Computed values

| Crystal | Space group | Case | Method | Remark | Energy of the overall reaction per atom removed [eV] |
|---|---|---|---|---|---|
| amorphous-state AlF3 | - | reaction Al* + 3 F* + SiBr4(g) → Al vacancy + AlF2Br(g) + SiFBr3(g) at a top Al atom (originally bonded to 5 F), simulation cell with a 1.39 nm² cross-section parallel to the surface | r²SCAN+rVV10 | this method missed its lab check on which materials etch; one site of one small amorphous model | 4.06 |
| LaF3(0001) | - | reaction La* + 3 F* + 2 NMe3(g) → La vacancy + LaF3(NMe3)2(g) at a top La atom (originally bonded to 9 F), 1.33 nm² cell | ωB97M-V//r²SCAN+rVV10 | not checked against measurements | 4.39 |
| LiF(100) | - | reaction Li* + F* + 2 PMe3(g) → Li vacancy + LiF(PMe3)2(g) at a top Li atom (originally bonded to 5 F), 1.18 nm² cell | RPBE//r²SCAN+rVV10 | not checked against measurements | 2.25 |
| bulk HfF4 | C2/c | etch reaction HfF4(s) + CH4(g) → HfF3(CH3)(g) + HF(g) | HSE06-D3(BJ)//r²SCAN+rVV10 | only r2SCAN+rVV10 has a lab check's verdict | 4.53 |
| NiCl2(10-14) | - | reaction Ni* + 2 Cl* + 2 CH3CN(g) → Ni vacancy + NiCl2(CH3CN)2(g) at a top Ni atom (originally bonded to 5 Cl), 1.44 nm² cell | r²SCAN+rVV10 | not checked against measurements; another spin state is close in energy | 1.64 |
| surface-fluorinated monoclinic HfO2(-111) (F coverage: 18.3 atoms/nm²) | - | reaction Hf* + 4 F* + 3 HBr(g) → Hf vacancy + HfFBr3(g) + 3 HF(g) at a top Hf atom (originally bonded to already come out onto the surface, 6.3 Å from its site, and has 6 F), restructured surface, 1.31 nm² supercell | HSE06-D3(BJ)//r²SCAN+rVV10 | r2SCAN+rVV10 missed its lab check on which materials etch; the surface has many rebuilt forms, and lower ones may exist; the surface is metastable, as it has a lower form | 2.96 |
| solid HfF4 | C2/c | etch reaction HfF4(s) + 2 HI(g) → HfF2I2(g) + 2 HF(g) | HSE06-D3(BJ)//r²SCAN+rVV10 | only r2SCAN+rVV10 has a lab check's verdict | 2.83 |
| bulk Ir | Fm-3m | etch reaction Ir(s) + 3 HCOOH(g) → Ir(HCOO)3(g) + 1.5 H2(g) | rev-vdW-DF2//r²SCAN+rVV10 | only r2SCAN+rVV10 has a lab check's verdict | 3.05 |